First-principles data

1. Sc$_3$Ru$_2$Cu in Cmmm, #65: r2SCAN meta-GGA interband ε2 (0.5 eV) 77, interband ε2 (0.75 eV) 60, interband ε2 (1 eV) 32, interband ε2 (1.25 eV) 20, interband ε2 (1.5 eV) 16, interband ε2 (2 eV) 15
2. sarabauite CaSb$_{10}$O$_{10}$S$_6$: r2SCAN meta-GGA theoretical least direct gap with spin-orbit coupling 2.15 eV